Calculated properties

Bi8O8Te3S (P4/mmm) by r2SCAN meta-GGA → mixing energy relative to Bi2O2S and Bi2O2Te in the Pnnm structure 12.97 meV/atom